First-principles data

With r²SCAN, we obtain for a (001)-oriented surface of ThCr2Si2-type SrCo2Si2 (#139) (without spin polarization) a specific surface energy of 1.16 J/m2.
Calculations on Ru2Si3 (P21/c) with r²SCAN yield a net spin moment of 0.00 μB per atom.
With r²SCAN, we obtain for Y2BiSe (#194) a modulus of rigidity of 41 GPa and a Young's modulus of elasticity of 103 GPa.
Calculations on Si2CO2 (I41/amd) with r2SCAN+rVV10 yield an average volume per atom of 11.0 A^3/atom.